First-principles data

[derived from VASP (r2SCAN) and from the RPA on formation and cohesion (on r2SCAN's orbitals)] ZnZr6N3 (zinc zirconium nitride) (No. 11): RPA–DFT formation energy discrepancy = 0.079 eV/atom
[derived from VASP (r2SCAN) and from the RPA on formation and cohesion (on r2SCAN's orbitals)] CaNi4In6 intermetallic (No. 121): RPA–DFT formation energy discrepancy = 0.032 eV/atom
[derived from our DFT code (r2SCAN) and from the RPA on formation and cohesion (on r2SCAN's orbitals)] Hf2O (Pnnm): RPA–DFT formation energy discrepancy = 0.052 eV/atom
[derived from ABINIT (r2SCAN) and from the RPA on formation and cohesion (on r2SCAN's orbitals)] YPd2Al (Fm-3m): RPA–DFT formation energy discrepancy = 0.02 eV/atom
[derived from our DFT code (r2SCAN) and from the RPA on formation and cohesion (on r2SCAN's orbitals)] BiScO4 (P2/c): RPA–DFT formation energy discrepancy = 0.013 eV/atom
[derived from VASP (r2SCAN) and from the RPA on formation and cohesion (on r2SCAN's orbitals)] Ag5Zn4Al intermetallic (No. 123): RPA–DFT formation energy discrepancy = 0.035 eV/atom
[derived from our DFT code (r2SCAN) and from the RPA on formation and cohesion (on r2SCAN's orbitals)] Y3RuIn intermetallic (No. 221): RPA–DFT formation energy discrepancy = 0.126 eV/atom
[derived from our DFT code (r2SCAN) and from the RPA on formation and cohesion (on r2SCAN's orbitals)] Sc6O5 (C2/m): RPA–DFT formation energy discrepancy = 0.06 eV/atom